## SrAlNbO₅ [C2/c]
r2SCAN meta-GGA results
elastic modulus c44: 39.2 GPa
elastic modulus c55: 99.9 GPa
elastic modulus c66: 61.0 GPa
elastic modulus c15: 60.7 GPa
elastic modulus c25: 10.4 GPa
elastic modulus c35: -19.6 GPa

## Cs₂Hg₃I₈ [Cm]
r²SCAN+rVV10 results
elastic modulus c44: 3.5 GPa
elastic modulus c55: 4.4 GPa
elastic modulus c66: 6.1 GPa
elastic modulus c15: 0.8 GPa
elastic modulus c25: -2.6 GPa
elastic modulus c35: 0.3 GPa